ordered In$_{1.5}$Ga$_{0.5}$STe$_{2}$ (space group No. 1) by HSE06 (remark: doubtful: it includes the strain energy of another functional's geometry) → energy of mixing from Ga2STe2 and In2STe2 in the Cc structure 1.597 meV/atom